Compound  System  Functional  Remark  Lowest removal energy found among the sites, with any ligands supplied by the surface [eV]
HF-modified α-Al2O3(0001) (7.3 molecules/nm² adsorbed on the bare surface)  removal of one surface atom as H2O(g), simulation cell with a 1.37 nm² cross-section parallel to the surface  rev-vdW-DF2//r²SCAN+rVV10  not checked against measurements; a rebuilt layer, which a real surface needn't reach; an upper bound  1.85
4H-SiC(11-20) dosed from the pristine state to 14.9 adsorbed HF per nm²  removal of one surface atom as CF4(g), simulation cell with a 1.07 nm² cross-section parallel to the surface  RPBE//r²SCAN+rVV10  not checked against measurements; a rebuilt layer, which a real surface needn't reach; an upper bound  9.96
surface-fluorinated rutile-type GeO2(110) with initial F densities of 5.6 nm⁻² (terminal) and 5.6 nm⁻² (bridging), after HF adsorption to 7.5 nm⁻²  removal of one surface atom as H2O(g), simulation cell with a 1.07 nm² cross-section parallel to the surface  HSE06//r²SCAN+rVV10  not checked against measurements; a rebuilt layer, which a real surface needn't reach; an upper bound; sensitive to the slab's thickness  1.37
tungsten (110) surface, bare before adsorption, with 3.5 × 10¹⁴ I atoms/cm² adsorbed  removal of one surface atom as W(g), simulation cell with a 0.85 nm² cross-section parallel to the surface  r²SCAN+rVV10  not checked against measurements; an upper bound  9.75
N-covered InP(110) at a coverage of 1.4 N atoms/nm², starting from the clean surface  removal of one surface atom as In(g), simulation cell with a 1.47 nm² cross-section parallel to the surface  HSE06//r²SCAN+rVV10  not checked against measurements; a rebuilt layer, which a real surface needn't reach; an upper bound; this coverage is unstable against its neighbours, or a lower structure was missed  2.76
initially bare Al(100), after adsorbing 12.6 Br per nm²  removal of one surface atom as AlBr3(g), 1.27 nm² cell  r²SCAN+rVV10  not checked against measurements; a rebuilt layer, which a real surface needn't reach; an upper bound  0.87
Ge(100)-(2×1), with one Cl on each dimer atom, after adsorbing 0.8 O per nm²  removal of one surface atom as GeO(g), 1.28 nm² cell  RPBE//r²SCAN+rVV10  not checked against measurements; a rebuilt layer, which a real surface needn't reach; an upper bound  2.31
(2×1)-reconstructed Si0.5Ge0.5(100) surface with every dimer atom capped by a single H, after adsorbing 19.6 × 10¹⁴ O atoms/cm²  removal of one surface atom as SiO(g), simulation cell with a 1.23 nm² cross-section parallel to the surface  rev-vdW-DF2//r²SCAN+rVV10  not checked against measurements; a rebuilt layer, which a real surface needn't reach; an upper bound; one random arrangement of the alloy  4.86
Cl adsorbed on clean Si(111)-2×2 (adatom and rest-atom structure), 10.4 atoms/nm²  removal of one surface atom as SiCl4(g), simulation cell with a 1.53 nm² cross-section parallel to the surface  rev-vdW-DF2//r²SCAN+rVV10  not checked against measurements; a rebuilt layer, which a real surface needn't reach; an upper bound  1.27
gold (100) surface, bare before adsorption, with 0.7 × 10¹⁴ Cl atoms/cm² adsorbed  removal of one surface atom as Au(g), simulation cell with a 1.34 nm² cross-section parallel to the surface  rev-vdW-DF2//r²SCAN+rVV10  not checked against measurements; an upper bound  3.78
initially bare Cu2O(111), after adsorbing 7.3 HCl per nm²  removal of one surface atom as CuCl(g), 1.24 nm² cell  r²SCAN+rVV10  not checked against measurements; a rebuilt layer, which a real surface needn't reach; an upper bound  2.88
Cl-covered In0.5Ga0.5As(110) at a coverage of 8.2 Cl atoms/nm², starting from the clean surface  removal of one surface atom as InCl3(g), simulation cell with a 1.46 nm² cross-section parallel to the surface  rev-vdW-DF2//r²SCAN+rVV10  not checked against measurements; a rebuilt layer, which a real surface needn't reach; an upper bound; the alloy is an ordered stand-in  2.03
initially clean (100) surface of ZrN after 4.8 N per nm² have each been replaced by 3 F  removal of one surface atom as ZrF(g), simulation cell with a 0.84 nm² cross-section parallel to the surface  RPBE//r²SCAN+rVV10  not checked against measurements; a rebuilt layer, which a real surface needn't reach; an upper bound; its electronic state is in doubt  3.88
hexagonal La2O3(0001), originally bare, after O-to-Cl substitution of 7.5 O per nm² at 2 Cl per replaced O  removal of one surface atom as LaCl3(g), simulation cell with a 1.20 nm² cross-section parallel to the surface  rev-vdW-DF2//r²SCAN+rVV10  not checked against measurements; a rebuilt layer, which a real surface needn't reach; an upper bound  4.82
β-Si3N4(10-10) (4.5 NH2/nm², 4.5 NH/nm²) after uptake of 3.0 HCl/nm²  removal of one surface atom as NH3(g), simulation cell with a 1.32 nm² cross-section parallel to the surface  RPBE//r²SCAN+rVV10  not checked against measurements; an upper bound  0.99
initially bare diamond(100), with symmetric dimers (2×1), after adsorbing 4.0 HF per nm²  removal of one surface atom as CF(g), simulation cell with a 1.01 nm² cross-section parallel to the surface  HSE06//r²SCAN+rVV10  not checked against measurements; an upper bound; r2SCAN+rVV10's magnetism here may be an artefact  8.77
initially clean amorphous InGaZnO4 after adsorption of 3.4 HCl/nm²  removal of one surface atom as ZnCl2(g), simulation cell with a 1.16 nm² cross-section parallel to the surface  RPBE//r²SCAN+rVV10  not checked against measurements; a rebuilt layer, which a real surface needn't reach; an upper bound; one patch of a glass that a learned potential made  2.45
initially bare Si-Co-Si-trilayer-terminated CoSi2(111) after adsorption of 12.8 Br per nm²  removal of one surface atom as SiBr4(g), simulation cell with a 1.10 nm² cross-section parallel to the surface  rev-vdW-DF2//r²SCAN+rVV10  not checked against measurements; a rebuilt layer, which a real surface needn't reach; an upper bound  0.21
initially bare Pd(111), after adsorbing 11.4 F per nm²  removal of one surface atom as PdF2(g), 0.79 nm² cell  rev-vdW-DF2//r²SCAN+rVV10  not checked against measurements; a rebuilt layer, which a real surface needn't reach; an upper bound; its electronic state is in doubt; r2SCAN+rVV10's magnetism here may be an artefact  2.91
O-covered GaAs(110) at a coverage of 26.6 O atoms/nm², starting from the clean surface  removal of one surface atom as AsO(g), simulation cell with a 1.35 nm² cross-section parallel to the surface  RPBE//r²SCAN+rVV10  not checked against measurements; a rebuilt layer, which a real surface needn't reach; an upper bound  3.43
initially bare tetragonal SrTiO3(001), TiO2-ended, after adsorbing 7.4 HF per nm²  removal of one surface atom as H2O(g), 1.21 nm² cell  rev-vdW-DF2//r²SCAN+rVV10  not checked against measurements; a rebuilt layer, which a real surface needn't reach; an upper bound  0.77
HBr/m-ZrO2(-111) at a coverage of 10.5 HBr per nm², starting from the clean surface  removal of one surface atom as ZrBr4(g), simulation cell with a 1.33 nm² cross-section parallel to the surface  HSE06//r²SCAN+rVV10  not checked against measurements; a rebuilt layer, which a real surface needn't reach; an upper bound  1.15
clean rutile SnO2(110) surface after O → 2 F exchange at 7.0 O sites per nm²  removal of one surface atom as SnF4(g), simulation cell with a 1.29 nm² cross-section parallel to the surface  HSE06//r²SCAN+rVV10  not checked against measurements; a rebuilt layer, which a real surface needn't reach; an upper bound; sensitive to the slab's thickness  1.56
ruthenium (10-10) surface, bare before adsorption, with 13.1 × 10¹⁴ I atoms/cm² adsorbed  removal of one surface atom as RuI4(g), simulation cell with a 0.92 nm² cross-section parallel to the surface  RPBE//r²SCAN+rVV10  not checked against measurements; a rebuilt layer, which a real surface needn't reach; an upper bound; its electronic state is in doubt; r2SCAN+rVV10's magnetism here may be an artefact  -0.78